Computed values

| Crystal | Space group | Method | Result |
|---|---|---|---|
| ZrTa2Ir2Ga2 | No. 166 | PET-OMat-S (machine-learned potential) | lowest optical phonon at the zone centre (negative if imaginary) 81.47 cm⁻¹ |
| Mg2Cd2HgS5 | No. 8 | PBEsol | lowest optical phonon at the zone centre (negative if imaginary) 30.55 cm⁻¹ |
| Nb3VGa2C2 | No. 156 | MACE-MPA-0 (machine-learned potential) | lowest optical phonon at the zone centre (negative if imaginary) 79.12 cm⁻¹ |
| Sc4C2F | No. 166 | r2SCAN | lowest optical phonon at the zone centre (negative if imaginary) 51.08 cm⁻¹ |
| Cs2GeF2Cl4 | I4/mmm | SevenNet-l3i5 (machine-learned potential) | lowest optical phonon at the zone centre (negative if imaginary) -27.29 cm⁻¹ |
| Au5Zn4Al | No. 123 | PBEsol | lowest optical phonon at the zone centre (negative if imaginary) 34.12 cm⁻¹ |
| FePd4 | No. 87 | MACE-MPA-0 (machine-learned potential) | lowest optical phonon at the zone centre (negative if imaginary) 110.5 cm⁻¹ |
| MnNiP | No. 129 | PET-OMat-S (machine-learned potential) | lowest optical phonon at the zone centre (negative if imaginary) 140.9 cm⁻¹ |
| RhNiAl2 | No. 225 | PET-OMat-S (machine-learned potential) | lowest optical phonon at the zone centre (negative if imaginary) 164.3 cm⁻¹ |
| GaAl2B2N5 | No. 44 | PBEsol | lowest optical phonon at the zone centre (negative if imaginary) 180.2 cm⁻¹ |
| Ba2PdCuP2 | No. 187 | PBEsol | lowest optical phonon at the zone centre (negative if imaginary) 69.78 cm⁻¹ |
| Ti6CoCu | No. 139 | PET-OMat-S (machine-learned potential) | lowest optical phonon at the zone centre (negative if imaginary) 111.7 cm⁻¹ |
| Sc3Cu4Si2 | No. 189 | MACE-MPA-0 (machine-learned potential) | lowest optical phonon at the zone centre (negative if imaginary) 115.9 cm⁻¹ |
| TaMn2Si | Fm-3m | SevenNet-0 (machine-learned potential) | lowest optical phonon at the zone centre (negative if imaginary) 187.2 cm⁻¹ |
| ZrTaN3 | Pnma | PET-MAD-S 1.6 (machine-learned potential) | lowest optical phonon at the zone centre (negative if imaginary) 73.41 cm⁻¹ |
| Ca2AsH | P4/nmm | PBEsol | lowest optical phonon at the zone centre (negative if imaginary) 91.49 cm⁻¹ |
| La2AlSi | Amm2 | PET-OMAD-S (machine-learned potential) | lowest optical phonon at the zone centre (negative if imaginary) 91.10 cm⁻¹ |
| LaCu2SnSb | No. 129 | PBEsol | lowest optical phonon at the zone centre (negative if imaginary) -31.08 cm⁻¹ |
| MoIr3Al2 | P4/mmm | PBEsol | lowest optical phonon at the zone centre (negative if imaginary) 95.14 cm⁻¹ |
| Mg4IrCu | No. 123 | PET-OMat-S (machine-learned potential) | lowest optical phonon at the zone centre (negative if imaginary) 60.06 cm⁻¹ |
| CdHg2S3 | Cmc21 | PET-MAD-S 1.6 (machine-learned potential) | lowest optical phonon at the zone centre (negative if imaginary) 23.40 cm⁻¹ |
| SnSi3CGe3 | No. 38 | PBEsol | lowest optical phonon at the zone centre (negative if imaginary) 56.22 cm⁻¹ |
| Li2Nb2Se3S | P3m1 | PBEsol | lowest optical phonon at the zone centre (negative if imaginary) 49.24 cm⁻¹ |
| Fe4Pt5 | No. 139 | PET-OMat-S (machine-learned potential) | lowest optical phonon at the zone centre (negative if imaginary) 67.35 cm⁻¹ |
| Sc2W2C3 | C2/m | PET-OMAD-S (machine-learned potential) | lowest optical phonon at the zone centre (negative if imaginary) 124.0 cm⁻¹ |
| FeSn4 | No. 124 | PBEsol | lowest optical phonon at the zone centre (negative if imaginary) 42.17 cm⁻¹ |
| Pb3S2Se | No. 11 | MACE-MPA-0 (machine-learned potential) | lowest optical phonon at the zone centre (negative if imaginary) -31.64 cm⁻¹ |
| Rh4CoGa5 | No. 123 | PET-OMat-S (machine-learned potential) | lowest optical phonon at the zone centre (negative if imaginary) 53.08 cm⁻¹ |
| Ti7Ni6 | R-3m | PBEsol | lowest optical phonon at the zone centre (negative if imaginary) 89.23 cm⁻¹ |
| LiMgInO3 | No. 44 | PBEsol | lowest optical phonon at the zone centre (negative if imaginary) 168.2 cm⁻¹; mean electronic relative permittivity 3.976; long-wavelength refractive index (mean over directions) 1.994 |
| CaPt3Si | I4mm | PBEsol | lowest optical phonon at the zone centre (negative if imaginary) 99.92 cm⁻¹ |
| SrRuSn3 | I4mm | PBEsol | lowest optical phonon at the zone centre (negative if imaginary) 62.04 cm⁻¹ |